First-principles data

We ran vdW-DF2 on ethanethiol inhibitor adsorbed on uncovered Mo(110) (molecularly adsorbed at 0.89 per nm²) (remark: the same calculation in r2SCAN+rVV10 missed its lab check; at best metastable, as a reacted form is lower in r2SCAN+rVV10) and found that its adsorption energy (negative if bound) is -1.07 eV.
We ran scalar-relativistic PBE0 on a neutral Xe atom interacting with a neutral Au atom in vacuum (lowest-lying state found, classical elastic scattering, repulsive part of the interaction, vs. relative kinetic energy) (remark: not checked against measurements) and found that its momentum-transfer cross section (at 100 eV) is 5.89 Å², its momentum-transfer cross section (at 300 eV) is 3.92 Å², its momentum-transfer cross section (at 1000 eV) is 2.30 Å² and its momentum-transfer cross section (at 3000 eV) is 1.28 Å².
We ran r2SCAN+rVV10 with PBEsol's Born charges and ε∞ on rutile-type TiO2 with 2 substitutional Al on the Ti sublattice and 1 vacancy on the O sublattice per 16-formula-unit cell (MoO2-clamped (101) epitaxial film, most stable arrangement identified, space group P1, ideal rutile axis convention, fixed-strain monodomain values at 0 K) (remark: this method missed its lab check; the rutile cell can't hold a distortion that may lower it; for one orientation of the dopants; seems to include a switch that may be irreversible; the cell is polar, so this may be a frozen ferroelectric's response; r2SCAN+rVV10 missed a lab check of how strain shifts anatase's soft mode; undoped rutile TiO2 comes out much too soft) and found that its polarization induced by 1 MV/cm (normal to the film, in the softer sense) is 18.29 μC/cm² and its energy density stored at 1 MV/cm (normal to the film, in the softer sense) is 7.10 J/cm³.
When the gas-phase reaction BH2(NiPr2) → BH3 + iPrN=CMe2 is calculated with r2SCAN-D4//PBE0-D3(BJ) (remark: not checked against measurements), the reaction enthalpy at 298 K is 229.2 kJ/mol.
When the gas-phase reaction e + SiH2F2 → SiH2F + F⁺ + 2e is calculated with r2SCAN-D4//ωB97X-D3(BJ) (remark: not checked against measurements), the thermochemical threshold energy at 0 K is 24.17 eV.
We ran r²SCAN on a Ga atom (neighbours O at 1.84, 1.90 and 1.91 Å; nearest metal Ga at 2.82 Å; 1.92 Å from the defect) with the most spin in its sphere at an O vacancy holding one H (charge 0; as H on metal; the missing O was bonded to 3 Ga; nearest metals Ga at 1.7 Å, Ga at 1.9 Å, Ga at 2.2 Å, Zn at 3.1 Å and Ga at 3.1 Å) in amorphous GaZnO_x (Ga/Zn = 2/1) (remark: a learned potential made the glass; this form is never the stable one in HSE06) and found that its net s spin on the atom (in its PAW sphere) is 0.124 electrons, its net p spin on the atom (in its PAW sphere) is 0.105 electrons and its net d spin on the atom (in its PAW sphere) is 0.006 electrons.
We ran HSE06 on Al,Gd-codoped m-Hf0.5Zr0.5O2 (P21/c), 6.25% Al and 6.25% Gd per cation site, compensating V_O on 3.12% of O sites (fully relaxed, single Hf14Zr14Al2Gd2O62 SQS) (remark: a more distorted form of the stress-free monoclinic phase is lower) and found that its mean static permittivity (at fixed strain) is 18.2, its lowest principal static permittivity (at fixed strain) is 15.7, its middle principal static permittivity (at fixed strain) is 18.6 and its highest principal static permittivity (at fixed strain) is 20.3.
When an ordered monolayer of the carboxylic acid C11H5F17O2 (R-COOH → RCOO* + H*, R = 1H,1H,2H,2H-perfluorodecyl, H* on a surface anion) on bare (111) surface of Cu2O is calculated with rev-vdW-DF2 (remark: not checked against measurements; a non-stoichiometric surface may be more stable; a small difference, which magnifies errors; at one density or more, protons moved, so the layer isn't quite the equation's product; at one density or more, includes a rearrangement of the surface; at one density or more, the reference surface relaxed to a lower form), the reaction energy per added molecule (on going from 1.61 to 2.15 per nm², negative if favourable) is -2.1 eV.
We ran r²SCAN on a near-interface O vacancy at Al2O3 on cation-terminated In0.5Ga0.5As(001) (5.8 Å into the amorphous Al2O3 from interface 2, the lower cation-terminated (001) face of In0.5Ga0.5As against Al2O3, at a site bonded to 3 Al) (remark: one site in one model; a metastable level in HSE06; a nearby site is lower; a lower state of another sort isn't counted; not converged with the cell's size; a lower structure may be missing; the same calculation in HSE06 missed its lab check) and found that its transition level above valence band of In0.5Ga0.5As (+2/+1) is 0.11 eV.
We ran r²SCAN on an O atom (bonded to 1 Ga and 3 Zn; 3.09 Å from the defect) at an O vacancy (charge +2; the missing O was bonded to 4 Zn; nearest metals Zn at 1.9 Å, Zn at 2.4 Å, Zn at 2.7 Å, Zn at 2.8 Å and Ga at 3.1 Å) in amorphous GaZnO_x (Ga/Zn = 1/5) (remark: not checked against measurements; a learned potential made the glass; includes a lasting rearrangement of the glass; without the cell's charged background, about 0.2 eV higher per unit of positive charge; with the core hole its sign may differ) and found that its initial-state O 1s binding-energy shift (relative to its element's mean in the defect-free film) is 0.62 eV and its initial-state O 1s binding-energy shift (relative to the same atom without the defect) is 0.17 eV.
We ran ωB97M-V//ωB97X-D3(BJ) on the gas-phase reaction Hf(CH3)2Cp2 + cyclo[NHSiH2NHSiH2] → Hf(NHSiH2NHSiH2(cyclo[CHCHCHCHCH]))(CH3)2Cp (second reactant: a molecular model of a silazane ring of two Si; surface modeled: silicon nitride) (remark: not checked against measurements; another of the model's groups binds in the highest saddle, which may lie too low; a structure keeps a stray imaginary mode; part of the path wasn't followed, so the barrier may be higher) and found that its activation enthalpy at 298 K (from separated reactants, singlet path) is 88.2 kJ/mol.
When the AbC/AcB structure of antiparallel (AP) bilayer SnS2 (compressive normal stress of 2 GPa across the layers, letters run bottom to top, capital letters denote anions) is calculated with optB86b-vdW (remark: not checked against measurements; sensitive to the choice of valence shells), the interlayer spacing between the facing atomic planes is 2.672 Å.
We ran harmonic transition-state theory on optB88-vdW//rev-vdW-DF2 on the reaction NbCp(CO)3* → Nb(CO)3* + (Cp)* on Si-terminated NbSi2(10-12) (remark: the same calculation in rev-vdW-DF2 missed its lab check on barriers; the surface itself rearranges; the saddle has no imaginary mode on a rigid slab; the barrier may be too low, as DFT didn't follow the whole path; the barrier may be far too high, as the path may not begin at the reactant's lowest pose; DFT didn't follow the whole path) and found that its log10 of the forward rate constant in s⁻¹ (200 °C) is -3.3, its log10 of the forward rate constant in s⁻¹ (300 °C) is -0.4 and its log10 of the forward rate constant in s⁻¹ (400 °C) is 1.6.
When a Ta atom (bonded to 6 N at 2.12 to 2.41 Å; 2.0 Å into the electrode from the electrode's outer plane) in a stack of amorphous HfO2 between TaN(001) electrodes is calculated with r²SCAN (remark: one small model of the interface), the Bader charge of Ta (ground state) is 1.71 e.
When the reaction OH* + aniline → NHPh* + H2O on amorphous TiO2 with 4.1 OH per 100 Å² of surface (supercell area of 1.46 nm²) is calculated with r2SCAN+rVV10 (remark: one patch of a glass that a learned potential made), the H-O distance at the transition state (a bond that the reaction forms) is 1.20 Å, the Ti-N distance at the transition state (a bond that the reaction forms) is 2.13 Å, the N-H distance at the transition state (a bond that the reaction breaks) is 1.33 Å, the Ti-O distance at the transition state (a bond that the reaction breaks) is 2.11 Å, the lower bound on the transition state's imaginary frequency is 1159 cm-1 and the zero-point correction to the transition-state energy (relative to the separated reactants) is -0.06 eV.
When interstitial Fe in B4C (Cm) (with the pure elements as reservoirs) is calculated with HSE06 (remark: a lower state may be missing; a hybrid suits this metal reservoir poorly; not checked against measurements), the formation energy with Fermi level at valence band top (charge -2) is 10.52 eV.
We ran r2SCAN+rVV10 with PBEsol's Born charges and ε∞ on perovskite-phase CaTiO3 with Ge occupying 1 of the Ti sites in 8 formula units (fully relaxed, space group P-1, pseudocubic a ≤ b ≤ c, single-domain response at constant strain, 0 K) (remark: this method missed its lab check; functionals disagree over twofold along one direction; r2SCAN+rVV10 overestimates undoped CaTiO3's permittivity) and found that its mean static permittivity is 197, its static permittivity along a is 155, its static permittivity along b is 211 and its static permittivity along c is 224.
We ran B2GP-PLYP-D3(BJ)//ωB97X-D3(BJ) on gaseous W(OH)2⁻ (quartet, anion of: dihydroxotungsten) (remark: the doublet is spin-contaminated, so the true gap may differ much) and found that its electronic energy of the doublet relative to the quartet is 0.39 eV.
We ran PBEsol on vacancy-compensated Sc-doped Pca2₁ Hf0.5Zr0.5O2, Sc on 6.25% of cation sites and vacancies on 1.56% of O sites (ε_biax = -2%, (111) film, one Hf15Zr15Sc2O63 SQS, monodomain, axes: 1 long, 3 along P (P = 0 in fluorite)) (remark: not checked against measurements) and found that its piezoelectric constant d33,f of a clamped film (along its normal) is -2.65 pm/V.
When gas-phase abstraction from SiHCl3 by atomic chlorine to form SiCl3 and HCl is calculated with transition-state theory with Eckart tunneling on CCSD(T)//ωB97X-D3(BJ) (remark: this method's rates of abstraction were about tenfold off measurements; overstated, as the saddle lies below the reactants), the log10 of the rate constant in cm³ molecule⁻¹ s⁻¹ (100 °C, high-pressure limit) is -11.5, the log10 of the rate constant in cm³ molecule⁻¹ s⁻¹ (200 °C, high-pressure limit) is -11.4, the log10 of the rate constant in cm³ molecule⁻¹ s⁻¹ (300 °C, high-pressure limit) is -11.4 and the log10 of the rate constant in cm³ molecule⁻¹ s⁻¹ (400 °C, high-pressure limit) is -11.3.
We ran ωB97X-D3(BJ) on the product complex of the gas-phase silylation Ru(EtCp)(dmpd) + SiH4 → Ru(EtCp)(SiH3) + Hdmpd (singlet; Hdmpd: 2,4-dimethyl-1,3-pentadiene, dmpd: 2,4-dimethylpentadienyl) and found that its Ru-C distance (bond that the reaction breaks) is 2.11 Å, its Ru-C Mayer bond order (bond that the reaction breaks) is 2.37, its H-Si distance (bond that the reaction breaks) is 2.81 Å, its H-Si Mayer bond order (bond that the reaction breaks) is 0.00, its Ru-Si distance (bond that the reaction forms) is 2.35 Å and its Ru-Si Mayer bond order (bond that the reaction forms) is 0.82.
We ran PBEsol ΔSCF on r2SCAN+rVV10 geometries on a Cl atom (bonded to 3 Rh of the surface) of reacted NbCl5 (split into Cl4Nb (on Rh) and Cl (on Rh)) on clean Rh(111) surface (adsorbate coverage of 1.01 per nm²) (remark: its lab check passed, but had no case like this; other products may be lower) and found that its core-level Cl 2p3/2 binding energy (from the Fermi level, calibrated to one measured line) is 198.73 eV.
We ran CCSD(T)//ωB97X-D3(BJ) on gaseous GeClI2 (name: chlorodiiodogermyl radical) (remark: not checked against measurements; probably a little low, as the bonds to iodine come out too short) and found that its vertical electron affinity is 2.99 eV and its anion vertical detachment energy is 4.13 eV.
We ran HSE06 on r2SCAN+rVV10 geometries on O-deficient, Al-doped monoclinic Hf0.5Zr0.5O2 (P21/c), 6.25% of cation sites holding Al and 1.56% of O sites empty for charge neutrality (epitaxially strained to the (111) plane of the polar phase at -2% biaxial strain, in its own lowest-energy orientation, single Hf15Zr15Al2O63 SQS) (remark: not checked against measurements; the polar phase is strongly distorted; the monoclinic phase is strongly distorted) and found that its highest filled level relative to the polar Pca21 film's (aligned at the anions) is -0.10 eV and its lowest empty level relative to the polar Pca21 film's (aligned at the anions) is 0.21 eV.